Hf3Ni3Sb4 [I-43d], (110) surface, no spin; r2SCAN meta-GGA; surface energy 1.33 J/m²
palladium monoselenide (121) surface [P4<sub>2</sub>/m]; r2SCAN meta-GGA; surface energy 0.73 J/m²
TaFeRuAl [F-43m]; r2SCAN meta-GGA; shear modulus 149 GPa; Young's modulus 372 GPa
sodium vanadium trioxide [R3m]; r2SCAN+U; magnetic moment 0.00 μB per atom
Cs<sub>2</sub>SnF<sub>4</sub> (010) surface [Pnma]; r2SCAN meta-GGA; semilocal ionisation energy 4.64 eV; semilocal electron affinity 1.97 eV
Mg16HfSi7O32 [P-43m]; r2SCAN0; computed band gap 8.40 eV
scheelite-type yttrium orthoarsenate; HSE06 with spin-orbit coupling where it matters, at 300 K; density-of-states mass of the electrons in HSE06 0.48 mₑ
BiInSe<sub>3</sub> [R3m]; r2SCAN+rVV10; density 6.83 g/cm³; energy above competing phases 4 meV/atom; cohesive energy 3.19 eV/atom